compound  space group  theory  result
NaCu3O2  Ibam  DFT-HSE06  calculated least direct gap 2.31 eV
ordered In0.25Ga0.5Al0.25Sb  P-42m  r2SCAN+rVV10  calculated least direct gap 0.52 eV
PbReO4F  P-1  DFT-HSE06  calculated least direct gap 4.46 eV; calculated band gap with spin-orbit coupling 4.30 eV
yttrium iridium hydride YIrH6  P3_221  DFT-HSE06  calculated least direct gap 4.03 eV